Crystal  Symmetry  System  Functional  Remark  Result
trigonal ZnPbSeTe  P3m1, no. 156  on the lattice of PbCdSeTe  DFT (PBEsol)  -  hole effective mass (harmonic mean over directions) 0.533 mₑ
rhombohedral ordered CdS₀.₅Se₀.₅  R3m, no. 160  -  r2SCAN meta-GGA  -  hole effective mass (harmonic mean over directions) 0.347 mₑ
trigonal SnHf₂Cd₃O₉  P3m1, no. 156  -  DFT (PBEsol)  doubtful: the gap is so narrow that the bands may be inverted  hole effective mass (harmonic mean over directions) 5.385 mₑ
cubic cadmium(II) fluoride  -  at 8 GPa  PBE+D3  -  hole effective mass (harmonic mean over directions) 2.748 mₑ
cubic YLiCs₂F₆  Fm3̄m, no. 225  -  rev-vdW-DF2  doubtful  hole effective mass (harmonic mean over directions) 1.553 mₑ
monoclinic ordered SnS₁.₂₅Se₀.₇₅  Pm, no. 6  Pm order with 50% unlike pairs  PBE+D3(BJ)  -  hole effective mass (harmonic mean over directions) 0.586 mₑ
monoclinic ordered Sc₀.₇₅In₀.₂₅N  P2₁/m, no. 11  +0.75% uniaxial strain along [100]  SCAN  -  hole effective mass (harmonic mean over directions) 0.559 mₑ
orthorhombic GeHf₂O₆  C222, no. 21  -1% biaxial strain in the (100) plane  r2SCAN meta-GGA  doubtful  hole effective mass (harmonic mean over directions) 2.829 mₑ
triclinic NbTaY₃La₃S₁₄  P1, no. 1  -  DFT (PBEsol)  doubtful  hole effective mass (harmonic mean over directions) 1.605 mₑ
CdSnMgO3  Pmm2  -  r2SCAN meta-GGA  -  hole effective mass (harmonic mean over directions) 1.306 mₑ
monoclinic ordered Mg₀.₅Zn₀.₅Se  Cm, no. 8  -2.4% uniaxial strain along [001]  GLLB-SC  -  hole effective mass (harmonic mean over directions) 0.498 mₑ
A-lanthana  -  -  DFT (PBEsol)  doubtful  hole effective mass (harmonic mean over directions) 1.899 mₑ
rhombohedral Cd₃Cu₂P₁₀  R3m, no. 160  +0.5% uniaxial strain along [1-100]  WC  -  hole effective mass (harmonic mean over directions) 0.306 mₑ
monoclinic HgCd₅S₃Se₃  Cm, no. 8  -  WC  -  hole effective mass (harmonic mean over directions) 0.142 mₑ
Mo4SeTe7  Pm  -  GLLB-SC  doubtful  hole effective mass (harmonic mean over directions) 2.192 mₑ
orthorhombic Zr₂PbBaO₆  Pmm2, no. 25  +4.5% shear strain between [001] and [100]  DFT (PBE)  doubtful  hole effective mass (harmonic mean over directions) 1.694 mₑ
monoclinic Ta₂ScLaO₈  P2, no. 3  -  DFT (PBE)  doubtful  hole effective mass (harmonic mean over directions) 5.545 mₑ
CSi5N8  I-4  -0.5% uniaxial strain along [001]  DFT (PBEsol)  doubtful  hole effective mass (harmonic mean over directions) 1.415 mₑ
monoclinic GaInO₃  Cm, no. 8  +3.6% biaxial strain in the (001) plane, other dimensions held  DFT (PBE)  doubtful  hole effective mass (harmonic mean over directions) 0.735 mₑ
BaSrTi2O6  P4/mmm  +1% uniaxial strain along [001], other dimensions held  r2SCAN+D3(BJ)  doubtful  hole effective mass (harmonic mean over directions) 1.217 mₑ
orthorhombic ordered InCl₀.₅I₀.₅  Amm2, no. 38  +3.6% biaxial strain in the (001) plane, other dimensions held  DFT-LDA  -  hole effective mass (harmonic mean over directions) 0.286 mₑ; elastic strain energy 12.19 meV atom⁻¹; average in-plane stress (tensile positive) 1.650 GPa
TaSbO5  P1  P1 order with 67% unlike pairs  DFT (PBEsol)  doubtful  hole effective mass (harmonic mean over directions) 2.265 mₑ
tetragonal Sc₂Se₂Te  I4̄m2, no. 119  -  MS2  -  hole effective mass (harmonic mean over directions) 0.991 mₑ
trigonal Si₃Ge₂Sn  P3m1, no. 156  -  GLLB-SC  -  hole effective mass (harmonic mean over directions) 0.149 mₑ